3C-SiC (#216), Ca at the Si position, charge -1, 1 unpaired electron
functional: PBEsol (partly with r2SCAN force constants) + T-matrix
remark: not checked against measurements; the defect's scattering is probably a little low; a weak resonance can come from the cell's size; leaves out scattering by the defect's spin or reorientation; from a small supercell, whose images affect the defect strongly; sensitive to a small gap between the defect's levels
resonant phonon-scattering frequency: 2.6 THz